compound  space group  case  functional  rigid separation energy (rigidly separated, far apart) [J/m²]
Cu  Fm-3m  (111) cleavage through a layer of substitutional Al on Cu sites, aluminum sheet concentration 4.52/nm², equivalent to 1 in every 4 primitive planar cells, neutral supercell, split at an interlayer distance of 2.06 Å  r2SCAN  2.988